Computed values

compound & symmetry & system & experiment & theory & remark & result \\
\hline
tetragonal AgZnTe2 (silver zinc telluride) & I-42d, No. 122 & (110) slab, 4.4 Å thick film & - & hybrid DFT (HSE06) & - & work function 5.94 eV \\
tetragonal Sc-Pd-Ag compound ScPdAg & I4mm, No. 107 & - & - & PET-OMat-S (machine-learned potential) & without LO-TO splitting & highest zone-center phonon 214 cm⁻¹ \\
FeCoNi2 & P-3m1 & (11-20) surface, 6.2 Å film & - & hybrid DFT (HSE06) & doubtful: the run may have ended in a false, metastable or unconverged electronic or spin state & work function 3.75 eV \\
In2Ga2TeSe2S & Pm & - & - & r2SCAN+D3(BJ) & - & electron effective mass 0.20 electron masses \\
W2S3Te & - & ultrathin sheet & - & DFT (r2SCAN) & - & calculated widest gap near the Fermi level 1.613 eV; calculated gap between filled and empty levels 1.613 eV \\
tetragonal Mg-Sc-Cd compound Mg2ScCd & I4/mmm, No. 139 & - & - & DFT (PBEsol) & - & formation energy -0.16 eV per atom \\
orthorhombic In7AlPAs7 & Pmm2, No. 25 & neutral point defect P_{In} (site 4 of 7), 32-atom host supercell, chemical potentials taken from the elemental phases & - & MACE-MPA-0 (machine-learned potential) & - & formation energy 1.88 eV \\
orthorhombic Cd5Hg2S6Se & Imm2, No. 44 & neutral point defect V_{Cd} (site 3 of 5), 28-atom host supercell, chemical potentials taken from the elemental phases & - & DFT (r2SCAN) & - & formation energy 4.54 eV \\
orthorhombic Mg-La-Ir-Rh compound Mg4La2IrRh(010) surface & Amm2, No. 38 & 6.2 Å thick film & - & HSE12s & - & calculated band gap 0.00 eV \\
Zn-In-Al compound Zn2InAl2 & - & (100) slab, film thickness ~10 Å, plane indexed on the ordered lattice & - & DFT (PBEsol) & - & lattice constant a 3.965 Å; lattice constant b 11.52 Å; mean distance to the nearest neighbour 2.614 Å; height between the outermost atoms 8.068 Å \\
Ge15C & P1 & neutral Ge vacancy (site 2 of 15), 32-atom cell & - & HISS & - & density of states within about 0.4 eV of the Fermi level 0.136 states/eV per atom \\
monoclinic La4CSe3 & P2/c, No. 13 & - & - & PET-OMat-S (machine-learned potential) & - & shear modulus (Hill average) 36.53 GPa; Young's modulus (Hill average) 93.20 GPa; Poisson's ratio (Hill average) 0.276; longitudinal speed of sound in a polycrystal 4.355 km/s; transverse speed of sound in a polycrystal 2.423 km/s; elastic Debye temperature 268.3 K \\
trigonal Zr2TiSn2Se10 (zirconium titanium tin selenide) & P3m1, No. 156 & - & - & HSE06+D3(BJ) & - & calculated widest gap near the Fermi level 0.795 eV; calculated gap between filled and empty levels 0.795 eV \\
Zr3Fe2Cu & P4/mmm & (110) surface, 8.8 Å film & - & mBEEF & doubtful: it includes the strain energy of another functional's geometry & surface energy 1.80 J/m² \\
Rb2Hg2SnI4 & I4/mmm & - & - & DFT (PBEsol) & - & elastic constant C44 4.91 GPa; Poisson's ratio (Hill average) 0.308; longitudinal speed of sound in a polycrystal 2.118 km/s; transverse speed of sound in a polycrystal 1.117 km/s; elastic Debye temperature 110.3 K \\
cubic Fe3SnC (iron tin carbide) & Pm-3m, No. 221 & point defect Sb_{Sn}, 1 out of 8 & - & hybrid DFT (HSE06) & - & density of states within about 0.4 eV of the Fermi level 0.183 states/eV per atom \\
hexagonal Au-Sn-Bi compound Au2SnBi & P-6m2, No. 187 & - & - & HISS & - & density of states within about 0.2 eV of the Fermi level 0.377 states/eV per atom \\
monoclinic Ge2Si3C2 & Cm, No. 8 & neutral point defect C_{Ge} (site 1 of 4), calculated in a cell of 42 atoms & - & AM05 & - & density of states within about 0.4 eV of the Fermi level 0.130 states/eV per atom \\
orthorhombic iron disilicide & - & point defect Co_{Fe} (site 2 of 2), 1 out of 8 & undoped FeSi2 (Cmce): band gap = 0.87 eV (direct, optical absorption) & DFT (r2SCAN) & - & calculated widest gap near the Fermi level 0.435 eV; calculated gap between filled and empty levels 0.000 eV \\
V2CS & R-3m & (11-20) surface, 9.1 Å film & - & DFT (PBEsol) & - & mean distance to the nearest neighbour 2.100 Å; distance between the film's outermost nuclei 8.084 Å; shortest distance between two atoms 1.960 Å \\
hexagonal Y2Pd6Sb3 (yttrium palladium antimonide) & P-62m, No. 189 & (10-10) slab, 13.1 Å thick film & - & optB86b-vdW & doubtful: it includes the strain energy of another functional's geometry & surface energy 0.98 J/m² \\
orthorhombic Ag-Au-Cu-Ga compound AgAuCu12Ga2 & Imm2, No. 44 & - & - & DFT (PBEsol) & - & mean distance from Ag to its 12 nearest neighbours 2.615 Å \\
orthorhombic Mg2Cd2HgTe5 (magnesium cadmium mercury telluride) & Imm2, No. 44 & (100) slab, 4.6 Å thick film & - & DFT (PBEsol) & - & calculated band gap 2.13 eV \\
Sc3Ir2Ga3 & P31m & - & - & OFR2 & - & density of states within about 0.4 eV of the Fermi level 0.603 states/eV per atom \\